Task: estimate the DFT-r2SCAN result for Au2HfMgSi2 [P-6m2].
Answer: density of states within about 0.2 eV of the Fermi level 0.213 states/eV per atom

Q: What does DFT-PBEsol give for Zn4SnSe5 [I4/mmm]?
A: The density of states within about 0.2 eV of the Fermi level is 0.210 states/eV per atom.

Q: What does r2SCAN+SOC give for Sc4PdNi2Cu [R-3m]?
A: The density of states within about 0.2 eV of the Fermi level is 0.619 states/eV per atom.

Q: What does WC give for TaTiGe [P-62m] (remark: doubtful: the average over energy may be far from the value at the Fermi level itself, and can even change the other way)?
A: The density of states within about 0.2 eV of the Fermi level is 0.760 states/eV per atom.

Task: estimate the HISS result for N2Zr3 [R-3m] (remark: doubtful: the average over energy may be far from the value at the Fermi level itself, and can even change the other way).
Answer: density of states within about 0.2 eV of the Fermi level 0.242 states/eV per atom

Task: estimate the DFT-PBEsol result for Au2RuY3 [P4/mmm].
Answer: density of states within about 0.2 eV of the Fermi level 0.616 states/eV per atom, shear modulus (Hill average) 39.40 GPa, Young's modulus (Hill average) 105.1 GPa, elastic constant C11 160.1 GPa, elastic constant C12 73.65 GPa and elastic constant C13 80.97 GPa

Q: What does OFR2 give for AgNiP [P4/nmm] (on the lattice of MgNiP)?
A: The density of states within about 0.2 eV of the Fermi level is 0.702 states/eV per atom.

Q: What does SOGGA give for YAu2Zn3 [P6/mmm]?
A: The density of states within about 0.2 eV of the Fermi level is 0.401 states/eV per atom.

Q: What does PBEsol+SOC give for FrHNi [Cmcm]?
A: The density of states within about 0.2 eV of the Fermi level is 0.448 states/eV per atom.

Q: What does DFT-PBEsol give for Co5Rh [P4/mmm] (cell parameters taken from RhCu5)?
A: The density of states within about 0.2 eV of the Fermi level is 1.287 states/eV per atom, the spin polarisation near the Fermi level is -58.20 % and the largest spin moment on one atom is 1.795 μB.

Q: What does PBEsol+SOC give for CoMn7 [Fm-3m] (remark: doubtful)?
A: The density of states within about 0.2 eV of the Fermi level is 1.435 states/eV per atom and the largest spin moment on one atom is 0.002 μB.

Task: estimate the r2SCAN+SOC result for C4Si2TaW [P3m1].
Answer: density of states within about 0.2 eV of the Fermi level 0.299 states/eV per atom

Task: estimate the DFT-PBEsol result for NbO2Sc6Ta [Fm-3m].
Answer: density of states within about 0.2 eV of the Fermi level 1.196 states/eV per atom

Q: What does DFT-HSE06 give for MgC2 [P6/mmm] (on the lattice of MgB2)?
A: The density of states within about 0.2 eV of the Fermi level is 0.323 states/eV per atom and the mean Fermi velocity is 9.651 10⁵ m/s.

Task: estimate the LDA (VWN) result for GePd5 [C2/m] (cell parameters taken from Cu5Ge).
Answer: density of states within about 0.2 eV of the Fermi level 0.665 states/eV per atom

Q: What does DFT-r2SCAN give for AsIn2N [R3m] (cell parameters taken from In2NP)?
A: The density of states within about 0.2 eV of the Fermi level is 0.147 states/eV per atom, the Drude plasma energy (mean over directions) is 1.869 eV, the Drude plasma energy (in the basal plane) is 2.074 eV, the Drude plasma energy (along c) is 1.368 eV, the resistivity times mean free path, ρλ (mean over directions) is 62.03 10⁻¹⁶ Ω m² and the resistivity times mean free path, ρλ (in the basal plane) is 50.06 10⁻¹⁶ Ω m².

Q: What does DFT-HSE06 give for Co3PtSc2 [R-3m]?
A: The density of states within about 0.2 eV of the Fermi level is 0.369 states/eV per atom, the spin polarisation near the Fermi level is -41.69 % and the largest spin moment on one atom is 1.906 μB.

Q: What does DFT-r2SCAN give for Na2NiZnO4 [P2/m] (-2.4% uniaxial strain along [100])?
A: The density of states within about 0.2 eV of the Fermi level is 0.294 states/eV per atom, the energy relative to the unstrained cell is 3.894 meV/atom and the uniaxial stress, positive in tension is -5.141 GPa.

Task: estimate the DFT-r2SCAN result for Sr6AlFeO2 [Fm-3m] (-1.5% uniaxial strain along [111], other dimensions held).
Answer: density of states within about 0.2 eV of the Fermi level 0.505 states/eV per atom, spin polarisation near the Fermi level -54.77 % and largest spin moment on one atom 2.766 μB

Q: What does DFT-HSE06 give for AsLa4PSb2 [P2/m] (uniaxial strain ε = +0.5% along [001])?
A: The density of states within about 0.2 eV of the Fermi level is 0.058 states/eV per atom, the energy relative to the unstrained cell is 0.194 meV/atom and the uniaxial stress, positive in tension is 0.416 GPa.

Task: estimate the DFT (LDA) result for MgMoNi2C [P4/mmm] (on the lattice of MgFeNi2C).
Answer: density of states within about 0.2 eV of the Fermi level 1.067 states/eV per atom, spin polarisation near the Fermi level 2.96 % and largest spin moment on one atom 0.255 μB

Task: estimate the MS2 result for NPdV2 [P6_3/mmc].
Answer: density of states within about 0.2 eV of the Fermi level 0.612 states/eV per atom

Task: estimate the DFT-r2SCAN result for C2CrNb [Pmm2].
Answer: density of states within about 0.2 eV of the Fermi level 0.761 states/eV per atom and mean Fermi velocity 2.659 10⁵ m/s

Q: What does DFT-PBEsol give for AgHf2Pd3 [P4mm] (uniaxial strain ε = +1% along [001])?
A: The density of states within about 0.2 eV of the Fermi level is 0.372 states/eV per atom, the energy relative to the unstrained cell is 1.105 meV/atom and the uniaxial stress, positive in tension is 1.928 GPa.